Computed values

r2SCAN-D4/SMD//B3LYP-D4 gives the aqueous cleavage of the Si-H bond of Si(OSiH3)3-H (a cluster model of silicon's native oxide) by HCl (3 further explicit waters, etchant at 1 mol/L, its parts already together, direct path with no adduct) (remark: this method missed its lab check; the change with temperature is unreliable) a per-bond log10 TST rate (rate in s⁻¹) for 1 M preassociated etchant at T = 80 °C of -6.7.
r2SCAN+rVV10 predicts that a surface O atom (bonded to Ga, Zn and In, and to In of the adsorbate; 1.9 Å below the adsorbate-free surface's top heavy atom) beside intact adsorbed In(NMe2)3 on bare non-crystalline InGaZnO₄ (coverage 0.86 per nm²) (remark: one small patch, and a learned potential made the glass) has a bond distance R(O–Ga) of 1.94 Å, a bond distance R(O–Zn) of 2.00 Å, a bond distance R(O–In) of 2.19 Å and a bond length between surface O and adsorbate In of 2.18 Å.
PBE0-D3(BJ) predicts that gaseous Ru(acac)2(CO)2 (acac: acetylacetonato) has a permanent dipole moment of 3.62 D, an energy of the highest-lying occupied molecular orbital of -6.32 eV, a theoretical ΔE_HOMO-LUMO of 5.09 eV, a zero-point vibrational energy of 644.0 kJ mol⁻¹, a standard molar entropy at 298 K of 625 J/(mol K) and a harmonic frequency of the strongest IR band of 2091 1/cm.
r2SCAN+rVV10 gives polar o-phase Hf₀.₅Zr₀.₅O₂ (Pca2_1) doped with Mg on 3.12% of cation sites, with 1.56% of the O sites vacant for charge compensation and a further 3.12% vacant uncompensated (stress-free, one quasi-random Zr16Hf15MgO61 cell) (remark: not checked against measurements) a VRH bulk modulus of 207 GPa and a shear modulus G (VRH) of 102 GPa.